DFT results

Formula  Space group  Case  Theory  Result
zinc-blende GaAs  F-43m  interstitial Ir, charge +2, spin 1/2, about Cs symmetry, nucleus: As with 4 Ga at 2.45 to 2.46 Å, 6.16 Å from the atom with the most spin, mean of 2 alike  hybrid DFT (HSE06)  ⁷⁵As NQCC 13.5 MHz; EFG asymmetry parameter η 0.54; net spin within the atom's Voronoi cell 0.017 electrons; l = 0 projected spin population in the atom's PAW sphere 0.002 electrons; l = 1 component of the spin population in the atom's PAW sphere 0.009 electrons
GaN  -  complex formed by an As dopant on a N site and a Cd dopant on a Ga site, charge 0, spin 1/2, about Cs symmetry, nucleus: As with 3 Ga at 2.27 to 2.28 Å and 1 Cd at 2.47 Å, part of the defect and with the most spin  DD-PBE0 on HSE06 geometries  ⁷⁵As NQCC 222 MHz; net spin within the atom's Voronoi cell 0.472 electrons